When Ga on Mo's site in free-standing monolayer 2H-MoSe2 is calculated with r2SCAN+rVV10 (remark: such values missed their lab check), the transition level above valence band (-1/-2) is 1.72 eV, the transition level below conduction band (-1/-2) is -0.15 eV and the transition level relative to the vacuum level (-1/-2) is -3.86 eV.

We ran r2SCAN meta-GGA on near-interface Al_In plus F in an a-HfO2/a-In2O3 stack (3.0 Å from interface 1 on the amorphous In2O3 side) (remark: one site in one model; a metastable level in HSE06; the glass itself may hold the carrier; includes a wider rearrangement of the stack; the same calculation in HSE06 missed its lab check) and found that its transition level above valence band of amorphous In2O3 (0/-1) is 0.17 eV.

We ran r2SCAN on HSE06 geometries on Ge on In's site next to Zn on In's site in bixbyite In2O3 (space group Ia-3) (charge +1, spin 1/2, on the In site with 6 O at a mean 2.18 Å and the In site with 6 O at a mean 2.19 Å, about C1 symmetry, nucleus: O with 1 Zn at 2.04 Å and 3 In at 2.24 to 2.27 Å, 2.61 Å from the atom with the most spin) (remark: a lower, rearranged state exists) and found that its quadrupole coupling eQVzz/h of ¹⁷O is -3.95 MHz and its net spin on the atom (in its Voronoi cell) is 0.225 electrons.

We ran transition-state theory on r2SCAN+rVV10 on the reaction Mg-O + H2 → Mg-H + H-O of one molecule with one Mg-O bond in MgSiO3 glass (at one representative 2.21 Å Mg–O bond, attacked Mg coordinated by 5 O, leaving O by 2 Si and 1 Mg at 90° and 120° to that bond) (remark: not checked against measurements; a learned potential made the glass; other bonds change too; the highest of 2 saddles; no tunnelling or back reaction) and found that its log10 of the prefactor in s⁻¹ (including the zero-point term, 25 °C) is 10.5, its log10 of the prefactor in s⁻¹ (including the zero-point term, 400 °C) is 10.9 and its log10 of the prefactor in s⁻¹ (including the zero-point term, 900 °C) is 11.0.

When a freestanding (011)-oriented ZrO2 thin film 8 cation layers thick, cut from the ferroelectric orthorhombic Pca2_1 phase (c is the polar axis, 1 O per 38 Å² exchanged for Cl on each surface (2 Cl per O), faces assigned from the as-cleaved polarization) is calculated with r2SCAN on r2SCAN+rVV10 geometries (remark: not checked against measurements; the film left that phase as it relaxed, and what it became depends on the search; the bare film is only metastable), the energy change from the bare film (per O replaced by 2 Cl, taking up HCl and giving off H2O, negative if favorable) is -2.557 eV.

We ran HSE06 (partly with r2SCAN force constants) + T-matrix and Boltzmann transport on Cr_{Ge} in Ge (germanium) (charge q = 0, 2S = 2, n_def = 1×10²⁰ cm⁻³, T = 300 K, BTE-RTA) (remark: the same calculation in r2SCAN missed its lab check; leaves out scattering by the defect's spin or reorientation; from a small supercell, whose images affect the defect strongly) and found that its phonon frequency (below which 50% of the heat is carried) is 1.1 THz and its phonon mean free path (below which 50% of the heat is carried) is 650 nm.

We ran PBE0-D3(BJ) on r2SCAN+rVV10 geometries on the reaction B-O + H2S → B-SH + H-O of one molecule with one B-O bond in BPSG (Si28B6P4O75 model, Si:B:P = 14:3:2) (local environment of one typical 1.36 Å bond: 3 O around the attacked B, 1 B and 1 Si around the departing O, with a 137° bond angle at the latter) (remark: not checked against measurements; the glass is a bond-switching model) and found that its energy of the molecule beside the bond before it reacts (relative to the free gas and the empty glass) is 0.05 eV.

When Se-site-doped 2H-MoSe2 (P63/mmc) with an atomic ratio Sb/(Se + Sb) of 2.08% (6.7×10²⁰ cm⁻³) (bulk layered host at its undoped r2SCAN+rVV10 lattice constants, regularly spaced neutral dopants, without spin-orbit effects) is calculated with LAK on r2SCAN+rVV10 geometries (remark: the same calculation in HSE06 missed its lab check), the theoretical change in the band gap (undoped host with as many holes in jellium) is 0.002 eV.

We ran r2SCAN+rVV10 on the band of the Si-O stretch of OH bonded to Si (mixed with the motion of the slab's own bonds; bend of OH bonded to Si; the higher in wavenumber of 2 such; 2 modes per cell) at the reacting site after the step O-HfBr3* + H2O → O-HfBr2(OH)* + HBr (earlier: HfBr4 binds at O-H and loses Br as HBr) on low-cristobalite SiO2(101) (single-silanol coverage: 4.9 nm⁻²) (A_cell = 1.6 nm²) (remark: not checked against measurements; the product may have lower forms) and found that its infrared intensity (per cell, field normal to the surface) is 9.0 km/mol.

We ran G0W0@r2SCAN + r2SCAN relaxation energies on Ir_{Nb} in ferroelectric lithium niobate (space group R3c, rhombohedral) (remark: spin-orbit coupling matters here, and is left out; less sure for a partly filled d or f shell; the host's gap is unsure; not converged with the cell's size; not checked against measurements) and found that its transition level above valence band (-1/-2) is 3.11 eV.

We ran ωB97M-V//ωB97X-D3(BJ) on the gas-phase ion-pair formation e⁻ + Pt(CO)2(py) → Pt(CO)(py)⁻ + CO⁺ + e⁻ (py: pyridine) (remark: not checked against measurements) and found that its thermochemical threshold energy at 0 K is 14.06 eV.

We ran ωB97X-D3(BJ) on the product complex of the gas-phase protonolysis PtF6 + CH3C(O)OH → Pt(CH3C(O)O)F5 + HF (spin triplet) and found that its H-F distance (bond that the reaction forms) is 0.95 Å and its H-F Mayer bond order (bond that the reaction forms) is 0.90.

We ran HSE06 hybrid DFT on the (Au_{Si} + Ga_{Si}) complex in Si (silicon) (charge +1, spin 1/2, about Cs symmetry, nucleus: Si with 3 Si at 2.34 to 2.37 Å and 1 Ga at 2.39 Å, 6.12 Å from the atom with the most spin) (remark: the isotropic part lacks core polarization) and found that its isotropic ²⁹Si hyperfine coupling a is -14.1 MHz and its axial ²⁹Si hyperfine coupling b (A∥ = a + 2b) is -4.86 MHz.

When gaseous Ir(CO)(NO) (name: carbonyl(nitrosyl)iridium) is calculated with G0W0@ωB97X-D3(BJ)//ωB97X-D3(BJ) (remark: not checked against measurements), the binding energy of occupied level 7 (counted from the highest, with levels of like energy grouped) is 16.9 eV, the binding energy of occupied level 8 (counted from the highest, with levels of like energy grouped) is 16.9 eV, the binding energy of occupied level 9 (counted from the highest, with levels of like energy grouped) is 18.0 eV, the binding energy of occupied level 10 (counted from the highest, with levels of like energy grouped) is 19.1 eV, the binding energy of occupied level 11 (counted from the highest, with levels of like energy grouped) is 23.0 eV and the binding energy of occupied level 12 (counted from the highest, with levels of like energy grouped) is 34.6 eV.

We ran r2SCAN+rVV10 on the reaction Zr* + 4 F* + 4 SiI4(g) → Zr vacancy + ZrI4(g) + 4 SiFI3(g) at a top Zr atom (originally bonded to 6 F) on β-ZrF4(-111) (1.80 nm² cell) (remark: this method missed its lab check on which materials etch) and found that its overall reaction energy per atom removed is 1.60 eV.

When an O atom (bonded to 1 In and 2 Ga; 2.89 Å from the defect) at interstitial H (charge -1; as a hydroxyl; nearest metals Ga at 2.4 Å, Ga at 2.6 Å, Ga at 2.6 Å, In at 2.7 Å and In at 3.4 Å) in In-Ga-O in the amorphous phase (In:Ga at. ratio 1:1) is calculated with HSE06 on r2SCAN geometries (remark: such values missed their lab check; a learned potential made the glass; metals trap two of the electrons, and in HSE06 such forms are almost never as stable as charge +1; the sign means little, as η is near 1), the quadrupole coupling C_Q of ¹⁷O is 3.29 MHz.

We ran HSE06 on r2SCAN+rVV10 geometries on tetragonal (P42/nmc) HfO2 with Sc on 12.5% of the cation sites and compensating vacancies on 3.12% of the O sites (clamped to the polar phase's (111) plane at +2% biaxial strain, in its own lowest orientation, one quasi-random Hf28Sc4O62 cell) (remark: not checked against measurements; the tetragonal cell is distorted, and is tetragonal only on average) and found that its highest filled level relative to the polar Pca21 film's (aligned at the anions) is -0.08 eV and its lowest empty level relative to the polar Pca21 film's (aligned at the anions) is 0.62 eV.

When the cleavage of the Si–N bond of the silicon nitride cluster model SiF3-N(SiH3)2 by H3PO4 in aqueous solution (1 further explicit water, etchant at 1 mol/L, associative path) is calculated with ωB97M-V/SMD//B3LYP-D4 (remark: this method missed its lab check; ωB97M-V's Si-N barriers are far below those from measured etch rates), the Gibbs energy barrier at 25 °C (largest rise from the reactants or any minimum reached first) is 42.6 kJ/mol, the log10 of the Eyring rate per bond in s⁻¹ (25 °C, 1 mol/L of etchant) is 5.3 and the log10 of the second-order Eyring rate constant per bond in L mol⁻¹ s⁻¹ (25 °C, dilute limit) is 5.3.

We ran HSE06 ΔSCF on r2SCAN+rVV10 geometries on a Si atom (in Cl3Si; bonded to 3 Cl, and to O of the surface) of reacted SiCl4 (split into Cl3Si (on Hf and O) and Cl (on Hf)) on fluorinated monoclinic HfO2(001) surface with 7.6 bridging F atoms per nm² (surface coverage 0.95 nm⁻²) (remark: not checked against measurements; one of several forms of this termination; the surface is metastable, as it has a lower form; other products may be lower) and found that its core-level Si 2p3/2 binding-energy shift (relative to Si bonded to 4 Cl in gaseous SiCl4) is -0.99 eV.

We ran LAK ΔSCF on r2SCAN geometries on a Zn atom (neighbours O at 1.92, 2.00, 2.04 and 2.12 Å; nearest metal Ga at 3.08 Å; 2.84 Å from the defect) at interstitial H (charge +1; as a hydroxyl; nearest metals Ga at 2.3 Å, Zn at 2.4 Å, Zn at 2.8 Å, Ga at 3.0 Å and Ga at 3.3 Å) in amorphous Ga-Zn oxide (Ga:Zn = 5:1) (remark: not checked against measurements; a learned potential made the glass; without the cell's charged background, about 0.2 eV higher per unit of positive charge) and found that its core-level Zn 2p binding-energy shift (relative to its element's mean in the defect-free film) is 0.66 eV.

When the reaction O-SnMe3* + H2O → O-SnMe2(OH)* + CH4 (co-reactant's ligand exchange; following O-H* + SnMe4 → O-SnMe3* + CH4; the grafted Sn is bonded to one O of the surface) on wurtzite-phase ZnO(0001) ALD starting surface with 5.6 bridging hydroxyls (OH) per nm² (lateral cell area of 1.08 nm²) is calculated with ωB97M-V//r2SCAN+rVV10 (remark: not checked against measurements; the polar slab has an unscreened field), the adsorption energy before reaction (negative if bound) is -1.09 eV, the reaction energy (from the separated reactants to the separated products) is -0.98 eV, the reaction energy (from the separated reactants to the separated products, at the best site found) is -1.10 eV, the reaction energy (from the separated reactants to the adsorbed products, before desorption) is -1.13 eV and the desorption energy of the gaseous product is 0.15 eV.

When Rh (rhodium) (space group Fm-3m, cubic) (strained along the (110) plane normal, no lateral cell relaxation) is calculated with DFT (PBEsol) (remark: past the first instability in r2SCAN), the true tensile stress (at 48% tensile strain) is 38.9 GPa, the true tensile stress (at 51% tensile strain) is 38.7 GPa, the true tensile stress (at 54% tensile strain) is 38.4 GPa and the true tensile stress (at 57% tensile strain) is 38.0 GPa.

When the recoil ejection of H from the surface of β-Si3N4(0001) functionalized with 6.0 F/nm² and 6.0 NH/nm² (kick 50° from the outward normal at a random open azimuth to the H atom, which has 1 H-N bond to the surface and lies 0.45 Å below the highest atom, 1.50 nm² cell at 0 K, one trajectory after a recoil of 7.674 eV) is calculated with r2SCAN molecular dynamics, the gain in potential energy (at 2.5 fs) is 2.46 eV, the gain in potential energy (at 14.07 fs) is 5.30 eV, the gain in potential energy (at 23.62 fs) is 6.07 eV, the gain in potential energy (at 29.57 fs) is 5.96 eV, the gain in potential energy (at 34.5 fs) is 5.89 eV and the gain in potential energy (at 39.26 fs) is 5.69 eV.

We ran HSE06 ΔSCF on r2SCAN geometries on an O atom (of a hydroxyl; neighbours In at 2.24 Å (which has 3 O), In at 2.29 Å (5 O), In at 2.33 Å (7 O); H at 0.994 Å; 0.99 Å from the defect) at interstitial H (charge -1; as a hydroxyl; nearest metals In at 2.6 Å, In at 2.6 Å, In at 2.6 Å, Ga at 2.8 Å and In at 2.9 Å) in In-Ga-O in the amorphous phase (In:Ga at. ratio 2:1) (remark: a learned potential made the glass; it may ionize in a larger cell; metals trap two of the electrons, and in HSE06 such forms are almost never as stable as charge +1; without the cell's charged background, about 0.2 eV higher per unit of positive charge) and found that its core-level O 1s binding-energy shift (relative to its element's mean in the defect-free film) is 0.56 eV.

We ran PBEsol ΔSCF on r2SCAN geometries on Ru_{Ga} in CuAu-I ordered In0.5Ga0.5As (In and Ga in alternate (001) planes (the real alloy is mostly random), charge +1, atom: As with 1 Ru at 2.37 Å, 1 Ga at 2.53 Å and 2 In at 2.67 Å, 2.4 Å from the defect) (remark: such values missed their lab check; one k-point can split like atoms by about 0.3 eV) and found that its core-level As 3d binding-energy shift (relative to the perfect crystal) is 0.23 eV.

We ran r2SCAN on r2SCAN+rVV10 geometries on 2H-MoTe2 (P63/mmc) with Nb on 4.17% of the Mo sites (5.4×10²⁰ cm⁻³) (bulk layered crystal, periodic array of neutral dopants, at the undoped r2SCAN+rVV10 lattice) (remark: the same calculation in HSE06 missed its lab check) and found that its change from spin-orbit coupling in the optical effective mass (undoped host with as many holes in rigid bands) is -1 %.

We ran r2SCAN-D4/SMD//B3LYP-D4 on Ge–O bond cleavage in Ge(OH)-OGeOH (a cluster model of GeO) by F⁻ in aqueous solution (associative pathway, 3 additional explicit waters, etchant concentration 1 mol/L) (remark: this method missed its lab check; no saddle was found, so a constrained structure stands in for it; in ωB97M-V/SMD it lies below a neighboring minimum, so is no barrier from that side) and found that its Gibbs energy of the first transition state relative to the separated reactants (Ge-O forms, 25 °C) is 15.0 kJ/mol.

When an In atom (neighbours O at 2.07, 2.09, 2.16, 2.26, 2.27 and 2.36 Å; nearest metal Ga at 2.91 Å) in In-Ga-O in the amorphous phase (In:Ga at. ratio 1:5) (no defects, quench #3) is calculated with LAK ΔSCF on r2SCAN geometries (remark: not checked against measurements; a learned potential made the glass), the core-level In 3d binding-energy shift (relative to its element's mean in the defect-free film) is -0.12 eV.

When a hydroxyl's O at interstitial H (charge -1; with two electrons trapped on metals) in amorphous indium gallium zinc oxide with an atomic ratio of In:Ga:Zn = 2:1:1 is calculated with HSE06 ΔSCF on r2SCAN geometries (remark: a learned potential made the glass; without the cell's charged background, about 0.2 eV higher per unit of positive charge; most sites may ionize in a larger cell; some sites aren't minima in HSE06; most sites include a lasting rearrangement of the glass; most sites are probably less stable than at charge +1), the core-level O 1s binding-energy shift (relative to its element's mean in the defect-free film, mean over 33 sites) is 1.09 eV, the core-level O 1s binding-energy shift (relative to its element's mean in the defect-free film, lowest of 33 sites) is 0.00 eV, the core-level O 1s binding-energy shift (relative to its element's mean in the defect-free film, highest of 33 sites) is 2.52 eV and the core-level O 1s binding-energy shift (relative to its element's mean in the defect-free film, mean over the 6 sites where it's bonded to 2 In and 1 Zn) is 1.16 eV.

When the reaction TiCpCl3* + SiCl3* → TiCpCl2* + SiCl4* on Si/Ti-terminated Ti5Si3(0001) is calculated with optB88-vdW//rev-vdW-DF2 (remark: the same calculation in rev-vdW-DF2 missed its lab check; the program warned about an electronic state; close to its periodic image, so may depend on the cell's size; only an estimate, as no saddle converged), the activation barrier from the separately adsorbed reactants is 1.81 eV.

We ran r2SCAN meta-GGA on an O atom (bonded to 3 In and 1 Ga; to 3 In without the defect; 2.66 Å from the defect) at an O vacancy holding two H (charge +2; as one H on metal and a hydroxyl; the missing O was bonded to 2 In and 1 Ga; nearest metals Ga at 1.7 Å, In at 2.3 Å, In at 2.9 Å, In at 3.3 Å and Zn at 3.4 Å) in amorphous indium gallium zinc oxide with an atomic ratio of In:Ga:Zn = 3:1:1 (remark: such values missed their lab check; a learned potential made the glass; includes a lasting rearrangement of the glass) and found that its quadrupole coupling C_Q of ¹⁷O is 1.92 MHz and its field-gradient asymmetry η is 0.58.

When the reaction TiI4* → TiI3* + I* on Al-terminated γ-TiAl(110) precovered with 8.8 CH3 per nm² (lateral cell area: 1.37 nm²) is calculated with rev-vdW-DF2 (remark: this method missed its lab check on clean surfaces' barriers; the layer has a lower arrangement that the search missed; the surface itself rearranges; counts from the reactant's rearranged layer; the search may have missed a lower arrangement of the layer; may include a further rebuilding of the surface; the layer is metastable; any barrier to entering the layer is left out; DFT didn't follow the whole path), the energy of the transition state relative to the gas-phase reactant is -0.24 eV.